Calculated properties

Within revTPSS, Cl2CsISn (P4/mmm) is found to have a hole effective mass (harmonic mean over directions) of 0.070 m0.